DFT results

crystal	space group	system	functional	remark	formation enthalpy [eV]
MnFe5CoNi	Immm	neutral H interstitial, 32-atom cell, from the pure elements	PBEsol	-	0.07
La2Pt4Zn3Al	P-4m2, tetragonal	neutral Zn monovacancy (VZn) (5-fold site), 30-atom cell, from the pure elements	HSE06	doubtful: it includes the strain energy of another functional's geometry	1.13
ordered Sn0.25Si0.25Ge0.5	Pm, monoclinic	neutral Ge on the Si site (GeSi) (next to 4 Ge), 32-atom cell, from the pure elements	r2SCAN	-	-0.08
ZrCoGa2	Cmcm	neutral N interstitial, 32-atom cell, from the pure elements	r²SCAN+rVV10	doubtful: it includes the strain energy of another functional's geometry	0.03